DFT results

When CdHg3Mg4S2Se6 in Cm (-1% uniaxial strain along [010]) is calculated with DFT (PBEsol), the energy relative to the unstrained structure is 0.368 meV per atom and the uniaxial stress (tension positive) is -0.425 GPa.
We ran DFT (r2SCAN) on Sr2CuO2I in R-3m, No. 166 (-1.6% biaxial strain in the (0001) plane) and found that its energy relative to the unstrained structure is 4.329 meV per atom and its ⟨σ∥⟩ (tension positive) is -1.713 GPa.
When VWSi2C4 in P3m1, No. 156 is calculated with SCAN (remark: doubtful: it includes the strain energy of another functional's geometry), the ΔHf is 0.04 eV/atom.
When BaInAlO4 in I4mm is calculated with WC, the theoretical bandgap energy is 0.99 eV.